When K4BeP2 (R-3m) is calculated with HSE, the calculated min. direct gap is 1.93 eV.
When Cu4GeO4 (P42/n, tetragonal) is calculated with HSE, the calculated min. direct gap is 2.18 eV.